Calculations on an In atom (in CH3In; bonded to C, and to 2 N of the surface) of reacted InMe3 (split into CH3In (on N) and 2 × CH3 (on Al)) on clean AlN(10-10) slab (adsorbed at an areal density of 1.08/nm²) with r²SCAN+rVV10 (remark: other products may be lower) yield an In–C bond length of 2.14 angstrom, a shortest adsorbate–surface In–N distance of 2.20 angstrom, a largest In(adsorbate)–N(surface) bond distance of 2.22 angstrom and a vertical offset Δz from the highest non-H atom of the pre-adsorption surface of 1.7 angstrom.
With r²SCAN+rVV10, we obtain for an In atom (in C4H10In; bonded to 2 C, and to 2 O of the surface) of reacted InEt3 (split into C4H10In (on O) and C2H5 (on In)) on bare amorphous InGaZnO4 (coverage 0.86 per nm²) (remark: one small patch, and a learned potential made the glass; other products may be lower) an In–C bond length of 2.17 angstrom, a shortest adsorbate–surface In–O distance of 2.20 angstrom, a largest In(adsorbate)–O(surface) bond distance of 2.22 angstrom and a vertical offset Δz from the highest non-H atom of the pre-adsorption surface of 0.4 angstrom.